Simulation summary

DFT (r2SCAN) run on La2YNi (space group #63) finished: mean Bader effective charge QB of La = 0.60 e, mean Bader effective charge QB of Y = 0.64 e, mean Bader effective charge QB of Ni = -1.84 e
r2SCAN+rVV10 run on C28H36N2O4S2 (space group #2) finished: mean atomic volume = 8.6 A^3/atom
r2SCAN+U+rVV10 shifted to the HSE06 gap run on RbTlNiCl6 (space group #149) finished: real part of the refractive index at 589 nm with the electric field perpendicular to c = 1.86, nc(589 nm) = 1.80
DFT (r2SCAN) run on Ba2NdIrO6 (space group Fm-3m) finished: imaginary part of the interband dielectric function at 3 eV = 2.4, imaginary part of the interband dielectric function at 5 eV = 0.74
DFT (r2SCAN) run on Fe2Ir9Zn (space group #123) finished: Fe spin moment magnitude (with SOC) = 3.16 μ_B
DFT (r2SCAN) run on ZrOs2 (space group P63/mmc) finished: unscreened intraband plasma energy = 3.05 eV, smallest principal Drude plasma energy ħω_p = 2.69 eV, lowest-energy plasmon = 16.67 eV, plasmonic figure of merit −ε′/ε″ at 633 nm = 0.10, solar absorptivity of the opaque material = 35 %, daylight transmittance of a 10 nm film = 13 %
DFT (r2SCAN) run on La2GeNbN5 (space group Cmc21) finished: average Bader volume of La = 17.9 Å³, average Bader volume of Ge = 9.1 Å³, average Bader volume of Nb = 10.4 Å³, average Bader volume of N = 13.9 Å³
r2SCAN+rVV10 run on C9H17NO6 (space group #4) finished: me* at 5° from c = 2.2 mₑ, effective mass of electrons at an angle of 5° to the normal of the (100) plane = 11 mₑ
DFT (r2SCAN) run on YCrAl5 (space group #123) finished: stiffness coefficient c11 = 170 GPa, stiffness coefficient c12 = 12.4 GPa, stiffness coefficient c13 = 51.3 GPa, stiffness coefficient c33 = 157 GPa, stiffness coefficient c44 = 78.3 GPa, stiffness coefficient c66 = 44.1 GPa
DFT (r2SCAN) run on YMn2AlC (space group Cmcm) finished: ωp = 1.99 eV, r.m.s. Fermi speed = 2.71 ×10⁵ m/s, ρλ = 36.4 ×10⁻¹⁶ Ω m², smallest principal plasma frequency = 1.39 eV, largest principal value of ωp = 2.40 eV, best-axis ρλ = 24.9 ×10⁻¹⁶ Ω m²
DFT (r2SCAN) run on Ag3ZnGa (space group C2/m) finished: σ_abs/V for a small spherical nanoparticle in water at λ = 400–700 nm = 15 μm²/μm³, σ_abs/V for a small spherical nanoparticle in water at λ = 700–1350 nm = 3.8 μm²/μm³
r2SCAN+rVV10 run on AuIrF6 (space group #2) finished: energy above the convex hull = 41 meV atom⁻¹, E_coh = 3.49 eV/atom, density = 7.67 g/cm3, formation enthalpy with spin-orbit coupling = -1.417 eV/atom
DFT (r2SCAN) run on Hf2Pd3Cu3 (space group #155) finished: modulus of elasticity in shear = 31.0 GPa, modulus of elasticity = 87.6 GPa, Poisson's ratio (μ) = 0.41, density = 11.9 g/cm3, incompressibility K = 169 GPa, universal anisotropic index = 11
r2SCAN+rVV10 run on CsCdInBr4 (space group #11) finished: mean atomic volume = 35.5 A^3/atom
r2SCAN+rVV10 shifted to the HSE06 gap run on C10H2N4O8Pb3 (space group #15) finished: long-wavelength index of refraction = 1.92, ε∞ = 3.69, n(589 nm) = 1.98, double refraction at long wavelengths = 0.129, birefringence at a wavelength of 589 nm = 0.139, νd = 23
DFT (r2SCAN) run on Y2Mg3Cu (space group #166) finished: average Bader volume of Y = 21.8 Å³, average Bader volume of Mg = 13.7 Å³, average Bader volume of Cu = 36.7 Å³
DFT (r2SCAN) run on VMoRh3 (space group #15) finished: reflectivity at 450 nm = 69 %, reflectivity at 550 nm = 67 %, reflectivity at 633 nm = 69 %, reflectivity at 650 nm = 69 %
DFT (r2SCAN) run on SrPt2GeSb (space group #11) finished: electric field gradient (EFG) Vzz at strontium nuclei = -2.09 ×10²¹ V/m², asymmetry parameter η of the Sr EFG tensor = 0.61, absolute value of eQV_zz/h at the strontium nucleus = 15.4 MHz, highest-frequency Sr NQR line = 2.49 MHz, electric field gradient (EFG) Vzz at germanium nuclei = -6.03 ×10²¹ V/m², asymmetry parameter η of the Ge EFG tensor = 0.29
DFT (r2SCAN) run on Ti3Fe4Ga (space group #123) finished: calculated electronic band gap = 0.00 eV
DFT (r2SCAN) run on Rb2Al2P2O (space group #12) finished: calculated electronic band gap = 2.49 eV
DFT (r2SCAN) run on Ba2Pd3Ga2 (space group #12) finished: imaginary part of the interband dielectric function at 0.5 eV = 41, imaginary part of the interband dielectric function at 0.75 eV = 43, imaginary part of the interband dielectric function at 1 eV = 33, imaginary part of the interband dielectric function at 1.25 eV = 24, imaginary part of the interband dielectric function at 1.5 eV = 18, imaginary part of the interband dielectric function at 2 eV = 10
DFT (r2SCAN) run on MgCo3In2 (space group P4/mmm) finished: mean Bader effective charge QB of Mg = 1.57 e, mean Bader effective charge QB of Co = -0.63 e, mean Bader effective charge QB of In = 0.15 e
hybrid DFT (HSE06) run on CsCeAuTe3 (space group Cmcm) finished: calculated min. direct gap = 1.20 eV, calculated electronic band gap Eg with SOC included = 0.80 eV, calculated smallest direct gap including spin–orbit coupling (SOC) = 1.04 eV
DFT (r2SCAN) run on Na2LaBiO4 (space group #10) finished: mean atomic volume = 15.5 A^3/atom
DFT (r2SCAN) run on Rb4Au7Sn2 (space group R-3m) finished: density of states at the Fermi level with spin-orbit coupling = 0.25 per eV per atom
r2SCAN+rVV10 run on Sr3AlO (space group #221) finished: mean atomic volume = 27.3 A^3/atom
r2SCAN+rVV10 run on K3AcU2Te6 (space group #12) finished: nearest-neighbour bond length d(U–Te) = 3.20 Å, nearest-neighbour bond length d(Ac–Te) = 3.32 Å, nearest-neighbour bond length d(K–Te) = 3.46 Å
hybrid DFT (HSE06) run on MgFeAl6Si2O12(BO3)2 (space group #26) finished: calculated electronic band gap = 3.88 eV
r2SCAN+rVV10 run on CaHfBi2 (space group #160) finished: σ_abs/V for a small spherical nanoparticle in water at λ = 400–700 nm = 13 μm²/μm³, σ_abs/V for a small spherical nanoparticle in water at λ = 700–1350 nm = 6.4 μm²/μm³
DFT (r2SCAN) run on Fe3Rh (space group #123) finished: wavelength at the reflectance minimum = 660 nm, R at the reflectance dip = 54 %
DFT (r2SCAN) run on Dy2Ni2Al (space group #71) finished: stiffness coefficient c11 = 163 GPa, stiffness coefficient c12 = 67.2 GPa, stiffness coefficient c13 = 83.5 GPa, stiffness coefficient c22 = 167 GPa, stiffness coefficient c23 = 57.9 GPa, stiffness coefficient c33 = 141 GPa
DFT (r2SCAN) run on CsCO2N4 (space group #2) finished: nearest-neighbour bond length d(O–N) = 1.25 Å, smallest nitrogen–nitrogen separation d_min = 1.30 Å, nearest-neighbour bond length d(C–N) = 1.35 Å, nearest-neighbour bond length d(Cs–O) = 3.10 Å